Calculated properties

Calculations on SrPbBiTaO6 (space group Amm2) (2 + 2 superlattice) with GGA-PBEsol yield a hole effective mass (harmonic mean over directions) of 0.623 m_0.